Computed values

Formula	Case	Functional	Remark	Mean internuclear distance r of the bonds taking part in the stretch [Å]
α-cristobalite SiO2(101) with 2.4 OSiMe3 and 2.4 OH per nm²	band of the antisymmetric C-H stretch of CH3 bonded to Si (10 modes per cell) at the reacting site after the step O-H* + SiMe3(NMe2) → O-SiMe3* + HNMe2, 1.6 nm² cell	rev-vdW-DF2	one of several forms of this termination; the product may have lower forms	1.102